First-principles data

## Ca₂NiMoO₆ (P2₁/c)
r2SCAN+U results
calculated minimum direct band gap: 2.57 eV

## PrZn₃WN₅ (P2₁)
r2SCAN meta-GGA results
remark: 4f levels left out
calculated minimum direct band gap: 2.07 eV